First-principles data

1. CsCl-type RuSi (space group Pm-3m), +1.5% biaxial strain in the (110) plane: DFT (r2SCAN) atomic volume 13 Å^3/atom
2. zinc(II) oxide, -2% uniaxial strain along [1-100]: DFT (LDA) lowest optical phonon frequency at Γ (imaginary shown as negative) 87.31 1/cm